DFT results

Si-Si bond cleavage in Si(SiH3)2(OH)-SiH3 (a cluster model of silicon) by HF in aqueous solution, 1 further explicit water, etchant at 1 mol/L, associative path
functional: ωB97M-V/SMD//B3LYP-D4
remark: this method missed its lab check
electronic energy of the reactant complex relative to the separated reactants: -19.7 kJ/mol
electronic energy of the first transition state relative to the separated reactants (Si-F forms and H transfer): 48.8 kJ/mol
electronic energy of the first intermediate relative to the separated reactants (adduct): 13.8 kJ/mol
electronic energy of the second intermediate relative to the separated reactants (with the bond broken and a new group on the center): 74.0 kJ/mol
electronic energy of the third transition state relative to the separated reactants (H transfer): 99.1 kJ/mol
electronic energy of the product complex relative to the separated reactants: -127.7 kJ/mol

InGaZnO4 (amorphous, low density, 4.75 g/cm³), Ga atom (bonded to 4 O; 3.91 Å from the defect) at an O vacancy holding two H (charge 0; as two H on metals; the missing O was bonded to 2 In and 1 Ga; nearest metals Ga at 1.7 Å, In at 2.0 Å, In at 2.4 Å, Ga at 3.3 Å and Zn at 3.8 Å)
functional: r²SCAN
remark: such values missed their lab check; a learned potential made the glass
quadrupole coupling C_Q of ⁷¹Ga: 21.6 MHz
field-gradient asymmetry η: 0.87

gas-phase reaction GaH2(NHtBu) → GaH + tBuNH2
functional: ωB97M-V//PBE0-D3(BJ)
remark: not checked against measurements
reaction enthalpy at 298 K: 107.1 kJ/mol
Gibbs energy of reaction at 298 K and 1 bar: 64 kJ/mol
Gibbs energy of reaction at 500 K and 1 bar: 34 kJ/mol
Gibbs energy of reaction at 700 K and 1 bar: 5 kJ/mol

bare RuAl(110), F atom (bonded to Al of the surface) of reacted CF2 (split into CF (on Ru) and F (on Al)), coverage 1.00 per nm²
functional: r2SCAN ΔSCF on r2SCAN+rVV10 geometries
remark: its lab check passed, but had no case like this; other products may be lower
core-level F 1s binding energy (from the Fermi level, calibrated to one measured line): 684.19 eV

decomposition of SiCl3N(CH3)2* to N(CH3)2* + SiCl3* on the Si-terminated (10-11) facet of hexagonal-phase MoSi2
functional: r2SCAN+rVV10//rev-vdW-DF2
remark: the same calculation in rev-vdW-DF2 missed its lab check
activation barrier from the adsorbed reactant: 1.06 eV
energy of the transition state relative to the gas-phase reactant: 0.38 eV

the aqueous equilibrium [GeCl2(OH)3]⁻ + Cl⁻ + H⁺ ⇌ [GeCl3(OH)2]⁻ + H2O
functional: ωB97M-V/SMD//B3LYP-D4 with no outer waters and a literature proton hydration energy
remark: not checked against measurements, and ωB97M-V/SMD's mean absolute error on binding constants is 8.1 log units
log10 of the equilibrium constant at 25 °C: 1.8
standard Gibbs energy of reaction at 25 °C: -10.2 kJ/mol

Sn replacing one S atom in isolated 1L puckered SnS
functional: rev-vdW-DF2
remark: a further charge may be stable
most stable charge with Fermi level in mid gap: 0.00 e

amorphous In-Zn oxide (In:Zn = 1:5), O atom (neighbours Zn at 1.96 Å (which has 4 O), Zn at 1.98 Å (4 O), Zn at 2.13 Å (4 O), In at 2.17 Å (5 O); 2.84 Å from the defect) at an O vacancy (charge 0; the missing O was bonded to 4 Zn; nearest metals Zn at 1.7 Å, Zn at 1.9 Å, Zn at 2.1 Å, Zn at 2.8 Å and Zn at 2.9 Å)
functional: LAK on r2SCAN geometries
remark: such values missed their lab check; a learned potential made the glass; it may ionize in a larger cell; the sign means little, as η is near 1
quadrupole coupling C_Q of ¹⁷O: -4.07 MHz
field-gradient asymmetry η: 0.99

Ge–O bond breaking by HF(aq) in the oxide of SiGe modeled as a GeF3-OSiH3 cluster, 3 additional explicit H₂O, etchant at 1 mol L⁻¹, associative reaction path
functional: PBE0-D3(BJ)/SMD//B3LYP-D4
remark: this method missed its lab check
Gibbs energy of the fifth transition state relative to the separated reactants (Ge-O breaks, 25 °C): -1.6 kJ/mol
Gibbs energy of the product complex relative to the separated reactants (25 °C): -39.4 kJ/mol

SiC (P63mc), substitutional S on the C site at the Si core of the basal 90° Shockley partial dislocation, 4H polytype, Burgers vector 1/3⟨1-100⟩, line along ⟨11-20⟩, glide plane (0001), core structure: glide set, with the double-period reconstruction, one defect per 12.3 Å of line
functional: r²SCAN
remark: not checked against measurements
transition level above the bulk valence band (+2/+1, at the core): 2.08 eV
transition level above the bulk valence band (+1/0, at the core): 2.21 eV
transition level above the bulk valence band (+2/+1, in the bulk): 2.11 eV
transition level above the bulk valence band (+1/0, in the bulk): 2.38 eV

H interstitial in amorphous In-Ga-Zn-O (In:Ga:Zn = 2:2:1), charge state q = -1, hydroxyl with r(O–In) = 2.15, 2.22 Å and r(H···O) = 1.79 Å to the next O
functional: r²SCAN
remark: a learned potential made the glass; this method's wavenumbers just missed their lab check
harmonic O-H stretch wavenumber: 3411 cm-1
O-H bond length: 0.980 Å
Bader charge of H: 0.61 e

reaction Ru(CH3C(CH)C(CH2)CH3)(CO)3* → Ru(CO)3* + CH3C(CH)C(CH2)CH3* on Ru/Si-terminated CsCl-type RuSi(110)
functional: RPBE//rev-vdW-DF2
remark: the barrier may be too low, as DFT didn't follow the whole path
activation barrier from the adsorbed reactant: 0.23 eV

β-Si3N4, O substitutional on N neighboring a N monovacancy, charge 0, on the N site with 3 Si at 1.73 Å and the N site with 3 Si at 1.73 to 1.74 Å, atom: N with 3 Si at 1.71 to 1.72 Å, 3.1 Å from the defect
functional: HSE06 ΔSCF on r2SCAN geometries
remark: such values missed their lab check
core-level N 1s binding-energy shift (relative to the same site in the perfect crystal): -0.58 eV
core-level N 1s binding-energy shift (relative to the mean over N's sites in the perfect crystal): -0.47 eV

bare W(110), HfCl4 adsorbed on a full inhibitor layer of tris(dimethylamino)(methyl)silane (bound by SiMe(NMe2)3 → SiC5H15N2* + C2H6N*; 1.3 per nm²), 1.48 nm² cell
functional: optB88-vdW//r2SCAN+rVV10
remark: not checked against measurements
molecular adsorption energy (negative if bound): -0.58 eV

Br ligand detachment on Al-terminated Al3Ti(110) (Al(N(CH3)2)Br → Al(N(CH3)2) + Br, all species adsorbed)
functional: harmonic transition-state theory on RPBE//rev-vdW-DF2
log10 of the forward rate constant in s⁻¹ (200 °C): 4.5
log10 of the forward rate constant in s⁻¹ (300 °C): 6.0
log10 of the forward rate constant in s⁻¹ (400 °C): 7.0
log10 of the backward rate constant in s⁻¹ (300 °C, per site at unit coverages): 13.0

aqueous cleavage of the Ti-N bond of Ti(OOH)(OH)2-NHTi(OH)3 (a cluster model of titanium nitride in peroxide) by H3PO4, 3 additional explicit waters, etchant concentration 1 mol/L, via initial coordination of the entering group to the metal
functional: PBE0-D3(BJ)/SMD//B3LYP-D4
remark: this method missed its lab check; in ωB97M-V/SMD it lies below a neighboring minimum, so is no barrier from that side; includes the metal's uptake of water; the metal may hold too few waters; forms with a further bridge, which can be much lower, were left out
Gibbs energy of the second transition state relative to the separated reactants (H transfer, 25 °C): 6.9 kJ/mol

interstitial N in a stack of orthorhombic Hf0.5Zr0.5O2 between TiN(111) electrodes, d = 1.4 Å from the electrode's outermost plane, interface 1, 6.3×10¹³ cm^-2
functional: HSE06
remark: one site in one model; run without spin; not checked against measurements
formation energy at the electrode's Fermi level (against N2 molecules): -3.72 eV

VN (P-6m2), Co substitutional on N, rich conditions defined by equilibrium with the elemental solids or by vacancy formation energies falling to zero, other intermetallic or compound phases disregarded
functional: RPBE on r2SCAN geometries
remark: not checked against measurements
solution energy (V-rich, Co from bulk Co): 4.71 eV
solution energy (N-rich, Co from bulk Co): 6.66 eV

PF3 adsorbed on RhSi(011) (MnP type, b < a < c setting) with Si termination
functional: RPBE//rev-vdW-DF2
remark: the same calculation in rev-vdW-DF2 missed its lab check on binding energies
harmonic free energy of adsorption at 10 Pa (200 °C): 0.68 eV
harmonic free energy of adsorption at 10 Pa (300 °C): 0.93 eV
harmonic free energy of adsorption at 10 Pa (400 °C): 1.17 eV

aqueous-phase [ReOF5(H2O)], pentagonal-bipyramidal geometry, singlet state
functional: ωB97M-V/SMD//B3LYP-D4 with no outer waters
HOMO energy: -13.337 eV
LUMO energy (may be a diffuse state): -2.345 eV
continuum solvation energy: -75.4 kJ/mol
dipole moment: 9.02 D

a free-standing (100) film of 7 cation layers cut from monoclinic (P21/c) Hf0.5Zr0.5O2, Hf and Zr in alternate planes, bare
functional: HSE06 on r2SCAN+rVV10 geometries
remark: not checked against measurements; the k-mesh can miss a band edge
ionisation energy (face with the higher vacuum level): 8.20 eV
ionisation energy (face with the lower vacuum level): 7.95 eV
electron affinity (face with the higher vacuum level): 3.16 eV
electron affinity (face with the lower vacuum level): 2.91 eV
calculated band gap (counting any surface states): 5.04 eV

GaN, Mg substitutional on Ga neighboring a Ga monovacancy, charge -1, spin 3/2, about C1 symmetry, nucleus: Ga with 4 N at 1.93 to 1.95 Å, 5.15 Å from the atom with the most spin
functional: HSE06
remark: the sign means little, as η is near 1
quadrupole coupling eQVzz/h of ⁶⁹Ga: -8.61 MHz
field-gradient asymmetry η: 0.93

monoclinic HfO2 (P21/c), Pd on Hf's site
functional: r2SCAN with HSE06 band edges
remark: less sure for a partly filled d or f shell; the host's gap may be too narrow
transition level above valence band (-2/-3): 4.32 eV
transition level below conduction band (-2/-3): 1.36 eV

NiSi(010) (clean surface, Pnma indexing, b = shortest axis), O atom (bonded to C; O-C 1.14 Å; one of 2 alike) of intact adsorbed Co(CO)3(NO), at a coverage of 0.89/nm²
functional: r2SCAN+rVV10
remark: the thin slab distorts; the surface is metastable, as it has a lower form; partly dissociated, with a bond stretched by over 18%; a bond of the surface opens
height above the adsorbate-free surface's top heavy atom: 3.4 Å

Gd-doped layered hexagonal AlN (33.3% of cation sites, layers held flat), wz (0001) in-plane lattice, ε_∥ = +3%, 1 SQS, Al32Gd16N48
functional: LDA
remark: the same calculation in HSE06 missed its lab check; 4f levels left out
calculated band gap (counting any defect levels): 1.15 eV

β-ZrF4 (100) surface, reaction Zr* + 4 F* + SiI4(g) → Zr vacancy + ZrF3I(g) + SiFI3(g) at a top Zr atom (originally bonded to 6 F), 1.54 nm² surface cell
functional: RPBE//r2SCAN+rVV10
remark: r2SCAN+rVV10 missed its lab check on which materials etch
overall reaction energy per atom removed: 0.52 eV

gaseous ZrCl(OH), name: chloro(hydroxo)zirconium
functional: CCSD(T)//ωB97X-D3(BJ)
remark: not checked against measurements; a ground state's spin is unsure
adiabatic ionization energy: 6.72 eV
vertical electron affinity: 1.04 eV
adiabatic electron affinity: 1.15 eV

gas-phase reaction Zr(nBu)Cl3 → ZrHCl3 + C4H8, C4H8: 1-butene
functional: transition-state theory on PBE0-D3(BJ)
remark: not checked against measurements; the saddle lies below the separated products
log10 of the high-pressure rate constant in s⁻¹ (200 °C): 0.1
log10 of the high-pressure rate constant in s⁻¹ (300 °C): 2.4
log10 of the high-pressure rate constant in s⁻¹ (400 °C): 3.9

CoO(CH2CHCH2)(ads) on Co(0001)
functional: rev-vdW-DF2
shortest bond from adsorbate Co to surface Co: 2.29 Å
shortest bond from adsorbate C to surface Co: 2.13 Å
shortest bond from adsorbate O to surface Co: 1.92 Å
longest Co-C bond length within the adsorbate: 2.19 Å
longest C-C bond length within the adsorbate: 1.48 Å
Co-O bond length within the adsorbate: 1.86 Å

a bilayer of α-In2Se3 (fourfold side up) on α-In2Se3 (fourfold side down) sliding from AbBcA BaCcB to AbBcA CbAaC stacking, at +1% biaxial strain, sites lettered from the bottom, anions in capitals
functional: LDA
remark: not checked against measurements
lattice constant (fixed at the lone layer's with this strain): 4.021 Å
change in the electrostatic potential step (vacuum above minus below): -85.5 mV
switchable 2D polarization (half the magnitude of the change in the vertical dipole per area): 0.379 pC/m
peak interlayer shear stress: 415 MPa
2D elastic constant C11 of one layer: 67.5 N/m
2D elastic constant C12 of one layer: 26.7 N/m

borosilicate glass with four B to 15 Si (modelled as Si30B8O72), reaction Si-O + HF → Si-F + H-O of one molecule with one Si-O bond, at the bond with the lowest transition state found
functional: r2SCAN+rVV10
remark: barely checked against measurements; the glass is a bond-switching model; probably about 0.2 eV too low, to judge by coupled cluster on molecules
activation barrier (from the molecule's lowest state beside the bond): 1.10 eV

gas-phase dissociation LaCl3(NHMe2)⁻ → LaCl2(NHMe2)⁻ + Cl
functional: ωB97M-V//ωB97X-D3(BJ)
remark: not checked against measurements
dissociation energy at 0 K: 5.58 eV